Calculated properties

Heusler BiPd2Y by r2SCAN+rVV10 -> enthalpy of formation -0.78 eV per atom
GaYbSiH (P3m1, No. 156) by r2SCAN -> enthalpy of formation -0.49 eV per atom
stack of Ni3Zn on cobalt on nickel (111) at 150 °C under a strain of +2% by PBE -> energy change of the most favourable swap with the second atomic layer 0.22 eV, E_ads(CO) -1.72 eV, C–O stretching frequency of atop CO 2028 cm^-1, coverage of CO 0.50 ML
γ-chromium oxyhydroxide (Cmc21, No. 36) by r2SCAN+U+rVV10 -> maximum local moment m_max 2.46 μB, μ0M 0.00 T, E(lowest non-FM order) − E(FM) -1 meV per magnetic atom
neodymium arsenate (I41/amd, No. 141) by PBEsol (remark: 4f moments left out) -> net magnetic moment μ 0.00 Bohr magnetons per atom
RhMgSb (Pnma, No. 62) by r2SCAN -> mass density 7.12 g/cm³, cohesive energy of the solid 3.75 eV per atom, total DOS at the Fermi energy 0.54 per eV per atom
Ru2EuAs2 (I4/mmm, No. 139), face: (0 0 1) by r2SCAN, with faces that a learned potential relaxed and DFT didn't -> formation energy of a 5 nm nanoparticle from MLIP-relaxed slabs (no DFT relaxation) -0.573 eV per atom
YNbN2 (R-3m) by PBE -> enthalpy of formation -1.36 eV per atom